Simulation summary

[HSE06] HfSiO4 [I41/amd], La on Hf's site next to interstitial H, charge +2, spin 1, about C1 symmetry, nucleus: H with 1 O at 0.99 Å and 1 La at 2.65 Å, part of the defect, 6.68 Å from the atom with the most spin (remark: the defect's images may have set the spin's place): principal ¹H hyperfine value (smallest in size) = -0.17 MHz, principal ¹H hyperfine value (middle in size) = -0.22 MHz, principal ¹H hyperfine value (largest in size) = 0.31 MHz